First-principles data

At the DFT-r2SCAN level, NiAl (Pm-3m) (in shear on (110) along [001], other stresses relaxed) shows a shear stress based on instantaneous area at a shear strain γ of 1.4% of 1.85 GPa, a shear stress based on instantaneous area at a shear strain γ of 3.5% of 4.62 GPa, a shear stress based on instantaneous area at a shear strain γ of 7% of 8.99 GPa, a shear stress based on instantaneous area at a shear strain γ of 10.5% of 12.7 GPa, a shear stress based on instantaneous area at a shear strain γ of 14% of 15.6 GPa and a shear stress based on instantaneous area at a shear strain γ of 17.5% of 17.5 GPa.

At the scalar-relativistic LDA level, a neutral O atom interacting with a neutral Ar atom in vacuum (zero of energy at infinitely separated atoms, lowest electronic state obtained) (remark: not checked against measurements) shows an interaction energy ΔE_int at 1.4 Å of 1.438 eV, an interaction energy ΔE_int at 1.5 Å of 0.693 eV, an interaction energy ΔE_int at 1.6 Å of 0.400 eV, an interaction energy ΔE_int at 1.8 Å of 0.484 eV, an interaction energy ΔE_int at 2 Å of 0.252 eV and an interaction energy ΔE_int at 2.2 Å of -0.053 eV.

According to HSE06 on r2SCAN geometries, an O atom (bonded to 1 In, 1 Ga and 1 Zn; 2.72 Å from the defect) at interstitial H (charge -1; as a hydroxyl; nearest metals Ga at 2.3 Å, In at 2.4 Å, In at 2.4 Å, Zn at 2.5 Å and Ga at 2.5 Å) in amorphous 2:2:1 indium-gallium-zinc oxide (remark: such values missed their lab check; a learned potential made the glass; it may ionize in a larger cell; metals trap two of the electrons, and in HSE06 such forms are almost never as stable as charge +1; the sign means little, as η is near 1) has a ¹⁷O quadrupole coupling constant (C_Q) of 3.21 MHz.

At the HSE06 + Boltzmann transport with a constant mean free path level, Pd2Si (P-62m) (r2SCAN-relaxed structure) (remark: the same calculation in r2SCAN missed its lab check; the mean Hall coefficient's sign depends on the scattering that is assumed) shows a normal Hall coefficient at 295 K (low field along a, negative for n-type conduction) of 5.74 ×10⁻¹⁰ m³/C, a low-field ordinary Hall coefficient RH at 295 K for B ∥ c of -5.40 ×10⁻¹⁰ m³/C and an ordinary Hall effect (OHE) coefficient averaged over orientations at 295 K (weak field, negative for electrons) of 2.02 ×10⁻¹⁰ m³/C.

At the HISS level, beryllium at the hafnium position (BeHf) in baddeleyite-type HfO2 (net magnetization 0 μB (q = 0), 1 μB (q = -1), metastable geometry for q = 0) (remark: it has rearranged away from the named sites; the same atoms are lower as another defect; a lower electronic state was found; one charge is never the lowest (negative U); from an extrapolated curve; such values missed their lab check) shows a reorganization energy in charge state -1, from the optimized geometry of charge state 0 of 4.83 eV and a Huang–Rhys S of the final charge state -1 after a vertical transition at the geometry of charge state 0 of 150.

At the HSE06 on r2SCAN geometries level, a Zn atom (bonded to 5 O; 3.61 Å from the defect) at interstitial H (charge +1; as a hydroxyl; nearest metals Zn at 2.4 Å, Zn at 2.5 Å, Zn at 2.7 Å, Ga at 3.1 Å and Ga at 3.1 Å) in amorphous 1:2:1 indium-gallium-zinc oxide (remark: such values missed their lab check; a learned potential made the glass) shows a ⁶⁷Zn quadrupolar coupling constant C_Q of 13.6 MHz.

According to HSE06 ΔSCF on r2SCAN+rVV10 geometries, an N atom (bonded to H, and to O of the surface; accepting 2 H bonds from O) of intact adsorbed NH on hydroxylated α-Al2O3(0001) termination with 15.3 μ-OH/nm² (θ = 0.73 nm⁻²) (remark: at best metastable, as a reacted form is lower; less sure, as electrons probably drifted into a level that the hole pulls down) has a binding energy Eb of the nitrogen 1s level with respect to the vacuum level of the surface without adsorbates (calibrated to one measured line) of 402.29 eV.

At the DFT-PBEsol level, ZnO (wurtzite), Na content 4.17% and Ga content 4.17% of cation sites (unstressed single-domain crystal, disorder represented by a single Zn44Na2Ga2O48 quasirandom cell) (remark: not checked against measurements) shows an e33 piezoelectric coefficient of 1.22 C/m2, an e31 piezoelectric coefficient of -0.61 C/m2, an e15 piezoelectric coefficient of -0.48 C/m2 and an e31,f of -1.23 C/m2.

At the HSE06+D3(BJ)//r2SCAN+rVV10 level, Sn_4/Si(100)-p(2×2), clean, asymmetric dimers (lowest-energy structure found, unreacted with the surface) (remark: the same calculation in r2SCAN+rVV10 missed its lab check; may include a change of the surface itself; the program warned about an electronic state; the flat form isn't level) shows an energy per atom to break the cluster up completely into isolated adatoms on the surface of 0.35 eV.

According to r2SCAN + transition-state theory, H_i in a-In-Sn-O (In:Sn = 9:1) (simulation cell of 153 atoms, sample ID 5) (remark: a learned potential made the glass; the activation energy is too high, to judge by measurements) has an Ea of defect diffusion in charge state +1, 100–400 °C of 1.15 eV and a log10 D0 (cm²/s), q = +1, 100–400 °C of -2.4.

At the ωB97M-V//r2SCAN+rVV10 level, the reaction O-[C3H9Si]* + HfCl4 → O-HfCl3* + [C3H9Si]Cl at a full inhibitor layer of (dimethylamino)trimethylsilane (bound by SiMe3(NMe2) + H* → SiC3H9* + C2H7N; 2.0 per nm²), less one molecule per cell, on β-Si3N4(0001) with 6.0 OH/nm² and 6.0 NH/nm² (surface cell area 1.50 nm²) (remark: not checked against measurements; the slab has a lower form) shows an ETS relative to the separated reactants of 1.27 eV, an activation barrier relative to the adsorbed state of 3.20 eV, an energy of the adsorbed products relative to the separated reactants of -0.38 eV and a ΔE_rxn (separated reactants → separated products) of 0.33 eV.

According to ωB97X-D3(BJ), gaseous BF (name: boron monofluoride) has a distance between B and F of 1.270 angstrom.

At the r2SCAN+rVV10 level, tetragonal P42/nmc ZrO2 with Y substituting 6.25% of the cation sites and charge-compensating vacancies on 1.56% of the O sites (-2% biaxial strain relative to the polar phase's (001) plane, lowest-energy orientation for this phase, one Zr30Y2O63 SQS cell) (remark: not checked against measurements) shows a short lattice constant of the pseudocubic cell of 4.975 angstrom, a middle pseudocubic lattice parameter of 5.139 angstrom and a longest edge of the pseudocubic cell of 5.175 angstrom.

At the DFT-r2SCAN level, a vacancy on the oxygen sublattice (VO) in HfZrO4 (Pc) (atomically ordered alloy, global-minimum geometry for each charge state q) (remark: not checked against measurements) shows a relaxation volume ΔV_rel of the +1 charge state, Fermi energy at the valence band edge of -1.0 Å³ and a relaxation volume ΔV_rel of the +1 charge state, Fermi energy at the conduction band edge of 1.1 Å³.

According to a collision-limit estimate on ωB97M(2)//PBE0-D3(BJ), the gas-phase reaction Al(OH)3 → Al(OH)2 + OH (remark: not checked against measurements) has an upper-limit estimate of log10(k∞ / s⁻¹) at T = 200 °C of -40.9, an upper-limit estimate of log10(k∞ / s⁻¹) at T = 300 °C of -30.6 and an upper-limit estimate of log10(k∞ / s⁻¹) at T = 400 °C of -23.3.

At the RPBE on r2SCAN geometries level, substitutional aluminum on an nickel site in a-Zr61Ni39 (arithmetic mean over sites) (remark: not checked against measurements; a learned potential made the glass; some hops differ from the host atom's; only 2 sites gave a value; sites were chosen for an easy hop of the host's atom) shows an attractive interaction energy with a neighbouring Ni vacancy (negative if repulsive) of -0.08 eV.

At the r2SCAN+rVV10 level, tetrakis(dimethylamido)hafnium adsorbed on a full inhibitor layer of acetic acid (bound by AcOH → C2H3O2* + ½ H2; 5.6 per nm²), less one molecule per cell, on clean TiN(100) (surface cell area 1.78 nm²) (remark: its electronic state is in doubt) shows a d_min(H_molecule–Ti_surface) of 2.43 angstrom, a height of the precursor Hf atom above the topmost heavy atom of the undisturbed layer of 1.5 angstrom and an adsorbate net charge from Bader analysis of 0.02 e.

According to B2GP-PLYP-D3(BJ)//ωB97X-D3(BJ), the gas-phase ion-pair formation e⁻ + InMe2(OiPr) → InMe2⁺ + OiPr⁻ + e⁻ (remark: not checked against measurements) has a reaction threshold energy from thermochemistry at 0 K of 7.52 eV.

According to DFT (LDA), Hf0.5Zr0.5O2 (polar orthorhombic, No. 29) doped with In and Ta on 12.5% and 12.5% of the cation sites respectively (unstressed, one Hf12Zr12In4Ta4O64 SQS, uniform polarization inversion, polar → tetragonal → reversed polar) (remark: the same calculation in r2SCAN+rVV10 missed its lab check; real films switch at far lower fields) has an ideal coercive field from the steepest point of the switching energy profile, forward of 13.6 MV/cm and an ideal coercive field from the steepest point of the switching energy profile, backward of 12.7 MV/cm.

At the ωB97M-V//r2SCAN+rVV10 level, the ligand transfer O* + COF2 → O-COF* + F*, which hands F to a top In atom (originally bonded to 5 O) on clean bixbyite In2O3(111) (1.78 nm² supercell) (remark: not checked against measurements; the ligand ends on another atom) shows a best-site reaction energy, ΔEr, with the separated reactants as the zero of energy of -2.60 eV.

At the r2SCAN+rVV10 level, HfO2 with the monoclinic P21/c structure, Nd acceptors on 12.5% of the cation sublattice, O-site vacancies (3.12%) providing charge compensation (zero stress, one Hf28Nd4O62 special quasirandom structure (SQS)) shows a one third of the trace of the static dielectric tensor at fixed strain of 17.8, a smallest principal component of the clamped static dielectric tensor of 15.3, an intermediate principal static dielectric constant at constant strain of 18.4 and an ε_max^S (static, largest principal value) of 19.8.

According to DFT-PBEsol, Pd5Al3 (Pbam) (geometry optimized at the r²SCAN level, axis convention c < a < b) has a mean Fermi velocity vF of 4.91 ×10⁵ m/s.

At the optB88-vdW//rev-vdW-DF2 level, atomic H adsorbed on Ru(0001) precovered with 1.9 dmbd per nm² (1.59 nm² cell, dmbd: 2,3-dimethylbutadiene) (remark: the same calculation in rev-vdW-DF2 missed its lab check on clean surfaces; the clean surface's cell may differ in width) shows a shift in adsorption energy vs. the clean surface (positive if weaker) of 0.09 eV.

At the transition-state theory on ωB97M(2)//PBE0-D3(BJ) level, the gas-phase reaction Cd(OEt)2 → Cd(OH)(OEt) + C2H4 (remark: not checked against measurements) shows a log10 of the high-pressure-limit rate constant in s⁻¹ at 200 °C of -13.4, a log10 of the high-pressure-limit rate constant in s⁻¹ at 300 °C of -8.6 and a log10 of the high-pressure-limit rate constant in s⁻¹ at 400 °C of -5.2.